| Compound | Symmetry | System | Functional | Remark | Result |
|---|---|---|---|---|---|
| inward migration of oxygen at the stepped (211) surface of rhodium | - | the most weakly bound atom of an adsorbed layer of 5.6 O atoms/nm² (4 per cell), with the others left on the surface, from its most stable site up to 2.15 Å deep to that 2.15 to 4.3 Å deep | rev-vdW-DF2 + harmonic transition-state theory | not checked against measurements | log10 of the rate constant in s⁻¹ (200 °C) -7.7; log10 of the rate constant in s⁻¹ (300 °C) -4.1; log10 of the rate constant in s⁻¹ (400 °C) -1.5 |
| Sb_Mg-doped MgZnO2 (Pmc21) at 12.5% site fraction, 2.6×10²¹ Sb/cm³ | - | ordered alloy, periodic array of neutral dopants, at the undoped r2SCAN lattice, site symmetry m, no spin-orbit coupling | r²SCAN | not checked against measurements; the host is distorted throughout the cell; another form is close in energy, and other methods may prefer it | mean energy of the minority-spin Sb p level in the conduction band (above the valence band edge) 4.60 eV; bottom of the minority-spin Sb p level in the conduction band (above the valence band edge) 3.69 eV; top of the minority-spin Sb p level in the conduction band (above the valence band edge) 6.33 eV; filling of the minority-spin Sb p level in the conduction band 0.0 %; share on Sb of the minority-spin Sb p level in the conduction band 39 % |
| aqueous HF2⁻ cleavage of the Si-Sb bond of the SiF3-SbH2 cluster, a model of antimony-doped silicon | - | 3 further explicit waters, etchant at 1 mol/L, associative path | PBE0-D3(BJ)/SMD//B3LYP-D4 | this method missed its lab check | Gibbs energy of the reactant complex relative to the separated reactants (25 °C) 32.9 kJ/mol; Gibbs energy of the first transition state relative to the separated reactants (Si-F forms, 25 °C) 34.3 kJ/mol; Gibbs energy of the first intermediate relative to the separated reactants (adduct, 25 °C) -5.4 kJ/mol; Gibbs energy of the second transition state relative to the separated reactants (Si-F forms and H transfer, 25 °C) 21.7 kJ/mol; Gibbs energy of the second intermediate relative to the separated reactants (adduct, 25 °C) 1.0 kJ/mol; Gibbs energy of the third intermediate relative to the separated reactants (with the bond broken and a new group on the center, 25 °C) -5.1 kJ/mol |
| monoclinic ZrO2 | P21/c | Cl on O's site next to Nb on Zr's site, charge +1, spin 1/2, on the O site with 3 Zr at a mean 2.09 Å, about C1 symmetry, nucleus: Cl with 1 Nb at 2.37 Å, 2 Zr at 2.45 to 2.62 Å and 3 O at 2.63 to 2.70 Å, part of the defect, 2.37 Å from the atom with the most spin | PBEsol on HSE06 geometries | - | net spin on the atom (in its Voronoi cell) 0.026 electrons |
| an extra Pd atom in amorphous Ru50Zr50 | - | relaxed from the largest voids, mean over sites | r²SCAN | this method missed its lab check; a learned potential made the glass; single hops understate the barrier to diffusion | barrier of the easiest single hop 1.13 eV |
| amorphous Ga-Zn oxide (Ga:Zn = 1:2) | - | Zn atom (bonded to 4 O; 2.84 Å from the defect) at an O vacancy (charge +2; the missing O was bonded to 4 Zn; nearest metals Zn at 2.4 Å, Zn at 2.5 Å, Zn at 2.7 Å, Zn at 2.8 Å and Zn at 3.2 Å) | HSE06 on r2SCAN geometries | such values missed their lab check; a learned potential made the glass | quadrupole coupling C_Q of ⁶⁷Zn 23.8 MHz |
| aqueous cleavage of the Si-O bond of SiF-O at a corner of the prism Si6O9, on the edge between its two triangles, whose other corners bear H (a cluster model of SiO2) by water (helped by H3PO4) | - | 3 further explicit waters, etchant at 1 mol/L, associative path | PBE0-D3(BJ)/SMD//B3LYP-D4 | this method missed its lab check | Gibbs energy of the product complex relative to the separated reactants (25 °C) 9.7 kJ/mol |
| cubic BN (F-43m) with C on 1.56% of the B sites (1.3×10²¹ cm⁻³) | - | periodic array of neutral dopants, at the undoped r2SCAN lattice, site symmetry 3m, no spin-orbit coupling | TASK on r2SCAN geometries | not checked against measurements | dopant scattering potential for electrons (rms matrix element times cell volume, between states 1.74 Å⁻¹ apart and 0.00 eV from the band edge) 73 eV Å³ |
| amorphous In-Ga-Zn oxide (In:Ga:Zn = 2:1:3) | - | O atom (bonded to 3 Zn; to 1 In and 3 Zn without the defect; 1.49 Å from the defect) at interstitial H (charge +1; as a hydroxyl; nearest metals In at 2.4 Å, Zn at 2.4 Å, Zn at 2.5 Å, Zn at 2.6 Å and Zn at 2.7 Å) | LAK on r2SCAN geometries | such values missed their lab check; a learned potential made the glass | quadrupole coupling C_Q of ¹⁷O -2.97 MHz |
| SiH2Cl2* → SiHCl2* + H* over RuSi(110) in the CsCl structure type, Ru/Si-terminated, carrying 2.1 TMM/nm² | - | 0.97 nm² cell, tmm: trimethylenemethane | harmonic transition-state theory on optB88-vdW//rev-vdW-DF2 | the same calculation in rev-vdW-DF2 missed its lab check on clean surfaces' barriers; the surface itself rearranges; the layer rearranges into a higher form than its reference, and a lower one may exist | log10 of the backward rate constant in s⁻¹ (300 °C, per site at unit coverages) 5.9; log10 of the reaction probability per collision from the gas (300 °C, if the layer doesn't block it) 0.0 |
| ferroelectric o-phase (Pca21) HfO2 (111) layer between two grounded Ru (0001) contacts | - | 6 cation planes thick, hcp Ru strained to fit the film, abrupt single-domain model, polarization counted from cubic fluorite, with 1 O removed for each outermost cation at its top interface | r2SCAN+rVV10 | not checked against measurements | difference between the polarities in the two interfaces' mean electron barrier (polarized up minus down) -0.31 eV; energy difference between the polarities (polarized up minus down) 0.28 J/m²; voltage on the top electrode that makes both polarities equally stable (to first order) -0.44 V |
| a Si dangling bond (backed by three O) near the interface of SiO2 on Si0.5Ge0.5(001) strained to Si | - | 3.6 Å into the amorphous SiO2 from interface 2, total charge 0, reaction: Si-H + HCl → Si-Cl + H2 | RPBE | one path at one site in one model; the products have a lower arrangement; not checked against measurements | reverse barrier 1.86 eV; reaction energy (final less initial state) -0.39 eV |
| isolated slab with 6 metal-atom layers built from bulk P21/c HfO2 in the (-111) orientation | - | with 2 H2O taken up on each face, doped with 2 La for Hf and 1 O vacancy per 44 Å² cell, dopants in the outermost cation layer | r2SCAN+rVV10 | not checked against measurements; includes a lasting rearrangement of the host; sensitive to the arrangement of H; the k-mesh can miss a band edge | ionisation energy (face near the dopants) 6.26 eV; ionisation energy (far face) 6.55 eV; electron affinity (face near the dopants) 1.62 eV; electron affinity (far face) 1.92 eV; calculated band gap (counting any surface states) 4.6 eV |
| bixbyite In2O3 | Ia-3 | Ga on In's site next to N on O's site, charge +3, spin 1, on the In site with 6 O at a mean 2.19 Å, about C1 symmetry, nucleus: O with 1 Ga at 1.97 Å and 3 In at 2.19 to 2.24 Å, 2.99 Å from the atom with the most spin | DD-PBE0 on HSE06 geometries | the ground state is unsure | isotropic ¹⁷O hyperfine coupling a -3.80 MHz; axial ¹⁷O hyperfine coupling b (A∥ = a + 2b) -2.35 MHz; quadrupole coupling eQVzz/h of ¹⁷O -2.29 MHz; net spin on the atom (in its Voronoi cell) 0.026 electrons |
| tantalum nitride Ta5N6 | P63/mcm, #193 | substitutional Ga impurity at the N site | PBEsol on r2SCAN geometries | not checked against measurements | solution energy (against bulk Ga and N2) 4.54 eV |
| Ga-O bond breaking by H2O2(aq), without O-O scission, in Ga2O3 modeled as a Ga(OH)F(H2O)-OGa(OH)2(H2O) cluster | - | 3 further explicit waters, etchant at 1 mol/L, a path on which the metal first binds the new group | LC-ωPBE-D3(BJ)/SMD//B3LYP-D4 | this method missed its lab check; includes the metal's uptake of water; the metal may hold too few waters; forms with a further bridge, which can be much lower, were left out | Gibbs energy of the reactant complex relative to the separated reactants (25 °C) -7.6 kJ/mol; Gibbs energy of the first transition state relative to the separated reactants (Ga-O forms, 25 °C) 18.4 kJ/mol; Gibbs energy of the first intermediate relative to the separated reactants (with the bond whole and a new group other than water on the metal, 25 °C) 6.7 kJ/mol; Gibbs energy of the second transition state relative to the separated reactants (2 H transfers, 25 °C) 23.1 kJ/mol; Gibbs energy of the second intermediate relative to the separated reactants (with the bond whole and a new group other than water on the metal, 25 °C) 0.1 kJ/mol; Gibbs energy of the third transition state relative to the separated reactants (Ga-O breaks and H transfer, 25 °C) 30.3 kJ/mol |